Calculated properties

Task: estimate the DFT (r2SCAN) result for a (0001)-oriented Ir₃MgSi₇ surface (R-3c) (terminated by a half layer of Mg over 3 Si).
Answer: work function 4.42 eV

Task: estimate the DFT (r2SCAN) result for a (0001)-oriented Al₂V₅C₃ surface (R-3m) (terminated by Al over V and C).
Answer: work function 4.19 eV